First-principles data

reaction OsOCl₃(g) → OsOCl₂(g) + Cl(g); ωB97M-V//ωB97X-D3(BJ) (remark: not checked against measurements); bond dissociation energy at 0 K 2.48 eV
gas-phase dissociative ionization e⁻ + CH2=C=CH2 → CH2C≡CH⁺ + H + 2 e⁻, parent molecule: allene; B2GP-PLYP-D3(BJ)//ωB97X-D3(BJ) (remark: this method's mean absolute error is over its lab check's limit); thermodynamic energy threshold E_thr at 0 K 12.35 eV
CH on Te's site in free-standing monolayer 2H-MoTe2; DFT-HSE06 (remark: a lower bound, as the guest's own compounds aren't counted; not checked against measurements); E_form (neutral), Mo-rich, C from graphite and H from H₂(g) 1.59 eV; E_form (neutral), Te-rich, C from graphite and H from H₂(g) 2.09 eV
Be (No. 194), 1/3[1̄21̄0](101̄1) slip; DFT-r2SCAN (remark: not checked against measurements); unstable stacking energy, atoms relaxed laterally as well as along the fault normal 1690 mJ/m²; fractional slip displacement at the energy maximum, with lateral as well as normal relaxation 0.5